According to DD-PBE0 on r2SCAN geometries, copper interstitial in amorphous ZrSiO4 (in charge state +1, E_F = (E_VBM + E_CBM)/2, averaged over the most favourable site per cell) (remark: not checked against measurements; a learned potential made the glass) has a solution energy with a gas-phase Cu atom as reference of -3.19 eV.

At the r2SCAN meta-GGA level, a Mg interstitial in tungsten carbide WC in P-6m2, no. 187 (remark: not checked against measurements) shows a solution energy of Mg relative to bulk Mg of 8.83 eV.

At the rev-vdW-DF2 on r2SCAN+rVV10 geometries level, one Ar atom in amorphous SiO2 of low density (at one cell's lowest site, centred 3.45 Å from the nearest atom of the undisturbed glass, closest contact Ar to O 3.46 Å) (remark: not checked against measurements; the glass is a bond-switching model) shows an energy of solution from the gas phase (negative if energetically favourable) of -0.24 eV.

According to PBEsol on r2SCAN geometries, Na substituting for Hf in hafnium nitride HfN in Fm-3m, no. 225 (remark: not checked against measurements) has a solution energy of Na relative to bulk Na and bulk Hf of 1.81 eV.

At the r2SCAN meta-GGA level, an extra Ga atom in amorphous Ta36Si14N50 (relaxed from the largest voids, mean over sites) (remark: not checked against measurements; a learned potential made the glass; the glass settled further at some sites) shows a solution energy relative to bulk Ga of 0.93 eV.

According to RPBE on rescaled r2SCAN geometries, a C interstitial in CoAl intermetallic in Pm-3m, no. 221 (C in its ground-state site, adjacent to 2 Co and 4 Al, diamond as the carbon reference state) (remark: not checked against measurements; run without spin, though r2SCAN would give the crystal moments) has a heat of solution without zero-point correction of 3.30 eV.

At the PBE0-D3(BJ) on r2SCAN+rVV10 geometries level, one CH4 molecule in hydrogenated amorphous SiCN with 21 atomic percent hydrogen (simulated as Si46N32C26H28) (at the minimum-energy site of one simulation cell, centre 2.16 Å from the closest atom of the guest-free glass, closest contact H···H = 1.79 Å) (remark: not checked against measurements; the glass is a bond-switching model; for the intact gas, which may also react with the glass) shows an energy of solution from the gas phase (negative if energetically favourable) of 0.08 eV.

At the PBEsol on r2SCAN geometries level, Mn on Cu's site in CuAl2 in I4/mcm (rich limits set by the pure elements or spontaneous vacancies, ignoring other compounds) (remark: not checked against measurements) shows a heat of solution of bulk manganese at the Cu-rich limit of 0.39 eV and a heat of solution of bulk manganese at the Al-rich limit of -0.13 eV.

According to r2SCAN meta-GGA, H bound to the Ir vacancy in IrAl intermetallic in Pm-3m, no. 221 (H with 1 Ir and 4 Al neighbors, including Ir vacancy formation, chemical potentials from gaseous H2 for H and the pure element for Ir) (remark: not checked against measurements; the real crystal is probably full of vacancies, unlike this ideal one) has a heat of solution without zero-point correction of 1.40 eV and a ZPE-corrected solution energy of 1.48 eV.

At the r2SCAN+rVV10 on rescaled r2SCAN geometries level, an I interstitial in W in Im-3m, no. 229 (lowest-energy site, I coordinated by 9 W, host W pushed off lattice sites, relative to I2 gas) (remark: not checked against measurements; the small cell strains the interstitial, raising its energy) shows a heat of solution without zero-point correction of 14.67 eV and a ZPE-corrected solution energy (ZPE from r2SCAN) of 14.71 eV.

At the r2SCAN meta-GGA level, iridium interstitial in amorphous SiO2 (in charge state +2, E_F = (E_VBM + E_CBM)/2, averaged over the most favourable site per cell) (remark: not checked against measurements; a learned potential made the glass) shows a solution energy relative to bulk Ir of 7.62 eV and a solution energy with a gas-phase Ir atom as reference of 0.51 eV.

At the PBEsol on r2SCAN geometries level, La on Si's site in WSi2 in I4/mmm (remark: not checked against measurements; may not be converged with the cell's size) shows a solution energy of La relative to bulk La and bulk Si of 5.62 eV.

At the r2SCAN meta-GGA level, a substitutional Cu impurity in Hf in P63/mmc, no. 194 (remark: not checked against measurements) shows a solution energy of Cu relative to bulk Cu of 0.67 eV.

At the DD-PBE0 on r2SCAN geometries level, copper interstitial in amorphous Zn2SiO4 (in charge state -1, E_F = (E_VBM + E_CBM)/2, averaged over the most favourable site per cell) (remark: not checked against measurements; a learned potential made the glass) shows a solution energy with a gas-phase Cu atom as reference of 0.23 eV.

According to HSE06 on r2SCAN geometries, an extra Mg atom in hydrogenated amorphous silicon carbide (SiC:H) with 42% H (charge 0, mean over cells' lowest sites) (remark: not checked against measurements; the glass is a bond-switching model) has a solution energy with a gas-phase Mg atom as reference of -0.41 eV.

According to r2SCAN meta-GGA, a N interstitial in Zr in P63/mmc, no. 194 (ground-state site, N–Zr coordination number 6, nitrogen uptake from NH3 with H2 evolution) (remark: this method missed its lab check on heats of solution) has a heat of solution without zero-point correction of -3.16 eV and a ZPE-corrected solution energy of -3.59 eV.

At the r2SCAN meta-GGA level, the F–vacancy complex in Ru in P63/mmc, no. 194 (F coordinated by 3 Ru, vacancy formation energy included, F referenced to gas-phase F2) (remark: not checked against measurements) shows a heat of solution without zero-point correction of 1.67 eV and a ZPE-corrected solution energy of 1.69 eV.

According to RPBE on r2SCAN geometries, Ga substituting for Ni in NiAl intermetallic in Pm-3m, no. 221 (remark: not checked against measurements) has a solution energy of Ga relative to bulk Ga and bulk Ni of 1.77 eV.

At the PBEsol on r2SCAN geometries level, an extra Zr atom in amorphous Ta36Si14N50 (relaxed from the largest voids, mean over sites) (remark: not checked against measurements; a learned potential made the glass; the glass settled further at some sites) shows a solution energy relative to bulk Zr of -2.17 eV.

According to r2SCAN meta-GGA, interstitial Al in ZrN in Fm-3m (remark: not checked against measurements) has a solution energy of Al relative to bulk Al of 8.25 eV.

At the r2SCAN meta-GGA level, an extra Ru atom in amorphous Ni50Ta50 (relaxed from the largest voids, mean over sites) (remark: not checked against measurements; a learned potential made the glass) shows a solution energy relative to bulk Ru of 0.22 eV and a solution energy at the transition state of the lowest-barrier hop (bulk Ru reference) of 1.61 eV.

According to r2SCAN+rVV10, one CO molecule in low-k organosilicate glass (SiCOH) with a 1:1 CH3:Si ratio (Si22C22O33H66 supercell) (min.-energy site, 1 cell, d(center–nearest atom) = 2.31 Å in pristine glass, min. contact d(O···H) = 2.62 Å) (remark: not checked against measurements; the glass is a bond-switching model) has an energy of solution from the gas phase (negative if energetically favourable) of -0.22 eV and a zero-point energy correction to the solution energy of 0.02 eV.

According to r2SCAN+rVV10 on r2SCAN geometries, interstitial Sn in organosilicate glass (SiCOH) with a CH3/Si ratio of 2/3 (charge state 0, ground-state site in each structural model, averaged over models) (remark: not checked against measurements; the glass is a bond-switching model) has a solution energy relative to bulk Sn of 2.11 eV and a solution energy with a gas-phase Sn atom as reference of -1.28 eV.

At the optB86b-vdW on r2SCAN geometries level, Ge on Ti's site in Ti2N in P42/mnm (remark: not checked against measurements) shows a solution energy of Ge relative to bulk Ge and bulk Ti of 3.52 eV.

At the DD-PBE0 on r2SCAN geometries level, an interstitial Ir impurity in hydrogenated silicon nitride dielectric (amorphous SiN:H, [H] = 20 at.%) (in charge state +2, E_F = (E_VBM + E_CBM)/2, averaged over the most favourable site per cell) (remark: not checked against measurements; the glass is a bond-switching model; charge or spin leaves the guest in some cells; the glass settled further in some cells; this method may prefer other sites) shows a solution energy with a gas-phase Ir atom as reference of -2.52 eV.

At the r2SCAN meta-GGA level, Cl trapped at a vacancy of Si in RuSi in Pm-3m (Cl next to 8 Ru and 6 Si, including the vacancy's formation, Cl taken from HCl with release of H2, removed Si referred to the pure element) (remark: not checked against measurements) shows a heat of solution without zero-point correction of 5.13 eV and a ZPE-corrected solution energy of 5.12 eV.

At the PBEsol on r2SCAN geometries level, thallium interstitial in amorphous SiO2 (charge state 0, ground-state site in each structural model, averaged over models) (remark: not checked against measurements; a learned potential made the glass) shows a solution energy relative to bulk Tl of 2.13 eV and a solution energy with a gas-phase Tl atom as reference of -0.25 eV.

At the r2SCAN meta-GGA level, a B interstitial in Ir in Fm-3m, no. 225 (lowest-energy site, B coordinated by 6 Ir, relative to α-rhombohedral B) (remark: this method missed its lab check on heats of solution) shows a heat of solution without zero-point correction of 0.94 eV.

At the PBEsol on r2SCAN geometries level, Ru on Ti's site in Ti2AlC in P63/mmc (remark: not checked against measurements) shows a solution energy of Ru relative to bulk Ru and bulk Ti of 1.10 eV.

At the r2SCAN meta-GGA level, Ti substituting for Ni in nickel silicide NiSi in Pnma, no. 62 (Δμ_i ≤ 0 and vacancy E_f ≥ 0 as the only bounds on the rich limits, no limits from other compounds) (remark: not checked against measurements) shows a heat of solution of bulk titanium at the Ni-rich limit of 1.36 eV and a heat of solution of bulk titanium at the Si-rich limit of 0.41 eV.

At the optB86b-vdW on r2SCAN geometries level, Ta substituting for Al in RuAl intermetallic in Pm-3m, no. 221 (remark: not checked against measurements) shows a solution energy of Ta relative to bulk Ta and bulk Al of -0.45 eV.

According to r2SCAN+rVV10 on r2SCAN geometries, cobalt interstitial in amorphous Si2N2O (in charge state +1, E_F = (E_VBM + E_CBM)/2, averaged over the most favourable site per cell) (remark: not checked against measurements; a learned potential made the glass; the guest binds to a flaw of the glass in some cells) has a solution energy relative to bulk Co of 2.02 eV and a solution energy with a gas-phase Co atom as reference of -2.87 eV.